Calculated properties

compound  symmetry  functional  Debye temperature from elastic constants [K]
Zr4GaCo  I422  PBEsol  255.6